Simulation summary

Q: What does MACE-MPA-0 (machine-learned potential) give for AuGeAs₂ (C2/m, no. 12)?
A: The formation energy is 0.0 eV/atom.